According to DFT (PBEsol), Cd₂Mg₂Se₃Te in C2 has a bulk modulus B of 46 GPa.